Q: What does MACE-MPA-0 (machine-learned potential) give for Sr2AuCu (R3m)?
A: The Hill-averaged shear modulus GH is 10.09 GPa, the Hill-averaged Young's modulus is 26.09 GPa, the c11 is 45.26 GPa, the c12 is 22.39 GPa, the c13 is 8.26 GPa and the c33 is 29.69 GPa.

Q: What does PBEsol0 give for triclinic CuAgCdSiSe₂Te₂ (P1)?
A: The Hill-averaged shear modulus GH is 20.93 GPa, the Hill-averaged Young's modulus is 56.03 GPa, the frequency of the highest optical mode at Γ in the computed cell is 409.5 cm-1, the formation energy referenced to the C2 phases of Cu₂CdSiSe₂Te₂ and Ag₂CdSiSe₂Te₂ is 1.526 meV atom⁻¹, the νH is 0.339 and the aggregate compressional wave velocity VP is 3.840 km s⁻¹.

Task: estimate the SevenNet-0 (machine-learned potential) result for hexagonal Ta₂SiC (P6₃/mmc).
Answer: Hill-averaged shear modulus GH 77.69 GPa, Hill-averaged Young's modulus 209.5 GPa, c11 302.1 GPa, c12 174.0 GPa, c13 202.3 GPa and c33 311.3 GPa

Task: estimate the SevenNet-l3i5 (machine-learned potential) result for trigonal GaInAl₂O₆ (P3̄m1).
Answer: Hill-averaged shear modulus GH 86.11 GPa, Hill-averaged Young's modulus 224.6 GPa, c11 295.0 GPa, c12 165.1 GPa, c13 120.6 GPa and c33 315.9 GPa

Q: What does GGA-PBEsol give for tetragonal GeTe₃ (P4/mmm)?
A: The Hill-averaged shear modulus GH is 14.95 GPa, the Hill-averaged Young's modulus is 41.17 GPa, the c11 is 94.58 GPa, the c12 is 68.50 GPa, the c13 is 13.81 GPa and the c33 is 123.4 GPa.

Q: What does SevenNet-l3i5 (machine-learned potential) give for cubic Pb₂AlTaO₆ (Fm3̄m)?
A: The Hill-averaged shear modulus GH is 83.34 GPa, the Hill-averaged Young's modulus is 216.1 GPa, the c11 is 263.6 GPa, the c12 is 133.9 GPa, the c44 is 98.60 GPa and the νH is 0.297.

Task: estimate the PET-MAD-S 1.6 (machine-learned potential) result for trigonal SrCaLi₂P₂ (P3̄m1).
Answer: Hill-averaged shear modulus GH 40.04 GPa, Hill-averaged Young's modulus 93.98 GPa, c11 114.1 GPa, c12 21.39 GPa, c13 24.85 GPa and c33 70.69 GPa

Q: What does PET-OMat-S (machine-learned potential) give for Sn3As2Se5S (P1)?
A: The Hill-averaged shear modulus GH is 11.71 GPa, the Hill-averaged Young's modulus is 31.16 GPa, the frequency of the highest optical mode at Γ in the computed cell is 317.6 cm-1, the formation energy referenced to the P3̄ phases of Sn₃As₂S₆ and Sn₃As₂Se₆ is 1.232 meV atom⁻¹, the νH is 0.331 and the aggregate compressional wave velocity VP is 3.064 km s⁻¹.